DFT results

r2SCAN molecular dynamics run on hydrogen-terminated silicon (111) surface (one H per topmost atom) after replacing 2.6 hydrogen atoms per square nanometer with chlorine, recoil ejection of SiCl from the surface, recoil: 9.603 eV to whole SiCl, direction: outward normal, Si-Si bonds to surface: 3, depth of group's Si below highest atom: 2.08 Å, cell: 1.15 nm², temperature: 0 K, one trajectory finished: Δz of SiCl at 124.17 fs = 3.53 angstrom